Crystal  Symmetry  System  Theory  Remark  Result  observed
InGa$_2$As$_3$  Cmc2$_1$  -  hybrid DFT (HSE06)  -  theoretical band gap 0.91 eV  -
LuCo2Ge2  I4/mmm  +3% uniaxial strain along [001]  HISS  without LO-TO splitting  highest zone-center phonon frequency 336 cm-1  -
ordered In$_{0.5}$Al$_{0.5}$P  P3m1  (0001) plane strained biaxially by +3%, remaining dimensions unchanged  DFT-PBEsol  -  energy relative to the unstrained cell 21.70 meV/atom; mean in-plane stress, positive in tension 4.791 GPa  -
VTaC$_2$  R$\bar{3}$m  -  rev-vdW-DF2  -  density of states within about 0.2 eV of the Fermi level 0.411 states/eV per atom; mean Fermi velocity 4.852 10⁵ m/s  -
YCuSn  P63mc  -  r2SCAN+SOC  -  formation energy -0.69 eV/atom  -
Y4Hf3ZrAs4  C2/m  -  optB88-vdW  -  theoretical band gap 0.00 eV  -
Zr3Zn  Pm-3n  -  PET-OMAD-S (machine-learned potential)  without LO-TO splitting  highest zone-center phonon frequency 206 cm-1  -
TaZrCrMo$_3$  R3m  using the HfZrCrMo$_3$ cell parameters  HISS  doubtful: the average over energy may be far from the value at the Fermi level itself, and can even change the other way  density of states within about 0.2 eV of the Fermi level 0.381 states/eV per atom  -
Sr$_2$N$_2$Cl  C2/c  -  DFT (r2SCAN)  -  volume 19.9 Å³/atom  -
PbB2O3F2  P31m  -  DD-PBE0+SOC  -  theoretical band gap 7.36 eV  -
BaCaMg  I4mm  (110) in-plane biaxial strain of +2%  hybrid DFT (HSE06)  -  density of states within about 0.2 eV of the Fermi level 1.014 states/eV per atom; mean Fermi velocity 3.144 10⁵ m/s; energy relative to the unstrained cell 3.631 meV/atom; mean in-plane stress, positive in tension 0.648 GPa  -
Ga$_2$PN  P4/mmm  -  DFT-PBEsol  -  volume 13.2 Å³/atom  -
PdNi2Ga  P4/mmm  +1.6% biaxial strain in the (110) plane  DFT (r2SCAN)  -  net magnetic moment 0.24 μB/atom  -
ZrAuCuAl  F$\bar{4}$3m  using the ZrNiCuAl cell parameters  DFT (r2SCAN)  doubtful  mean Fermi velocity 7.000 10⁵ m/s  -
RbCN  Pmmn  -  DFT-PBEsol  -  static dielectric constant 4.9  -
Ti4GaGe  P4/mmm  -  DFT-PBEsol  -  density of states within about 0.2 eV of the Fermi level 0.675 states/eV per atom; Drude plasma energy (mean over directions) 2.676 eV; Drude plasma energy (in the basal plane) 2.957 eV; Drude plasma energy (along c) 2.000 eV; resistivity times mean free path, ρλ (mean over directions) 23.25 10⁻¹⁶ Ω m²; resistivity times mean free path, ρλ (in the basal plane) 18.97 10⁻¹⁶ Ω m²  -
CsMgAuSe$_2$  Cmme  -  DFT-PBEsol  -  formation energy -0.95 eV/atom  -
alpha-V2O5  Pmmn  +1.5% biaxial strain in the (100) plane  r2SCANh  -  theoretical band gap 3.17 eV  unstrained V2O5 (Pmmn): band gap 2.2 eV (indirect)
HfV$_3$C$_4$  Pm$\bar{3}$m  -  hybrid DFT (HSE06)  -  bulk modulus 303 GPa  -
Cu2HgSiS4  Pc  -  DFT-PBEsol  -  theoretical smallest direct gap 0.687 eV  -
In$_2$GaAl$_2$P$_5$  I$\bar{4}$m2  -  TASK  -  theoretical smallest direct gap 2.383 eV  -
TaMn$_4$Pt  F$\bar{4}$3m  -  RPA@r2SCAN  -  formation energy -0.22 eV/atom  -
Cd2HgZnTe4  Pmm2  -  DFT (r2SCAN)  -  mean electron effective mass 0.07 m_e  -
InGa4P3Sb2  R3m  -  HISS  -  mean electron effective mass 0.11 m_e  -